{"formula": "hydroxylated α-cristobalite SiO2(101) (4.9 OH/nm², single silanols)", "case": "etch step (*NH)(*O)2SiF + HF(g) + NH3(g) → (*NH)(*O)SiF2 + *OH + NH3(g) (HF breaking the Si-O back bond, with NH3 as the proton's relay; NH in place of one of the site's O neighbours), in-plane cell area of 1.63 nm²", "xc": "HSE06-D3(BJ)//r2SCAN+rVV10 with a CCSD(T) cluster correction", "remark": "r2SCAN+rVV10 missed its lab check on barriers; a barrierless path may exist; a lower adsorbed state, with the proton already passed, may exist; the saddle may be that of another motion", "activation energy E_a with respect to the adsorbed reactant state [eV]": 1.04}
{"formula": "otherwise H-covered Si(110)", "case": "reaction AsH2C(CH3)3(g) → AsHC(CH3)3* + H* (dissociative adsorption) at two top atoms that surface each other across a trough (bare Si and bare Si), 1.25 nm² cell", "xc": "HSE06-D3(BJ)//r2SCAN+rVV10", "remark": "r2SCAN+rVV10 missed its lab check on barriers; the saddle covers only part of the step", "reaction barrier referenced to the starting point of the path [eV]": 0.40, "transition-state energy relative to the separated reactants [eV]": -0.80, "reverse activation energy [eV]": 2.05}